Task: estimate the DFT (r2SCAN) result for AlBO3 (space group C2/c).
Answer: density 3.81 g/cm^3, ΔE vs. competing phases 50 meV per atom and cohesive energy 6.57 eV per atom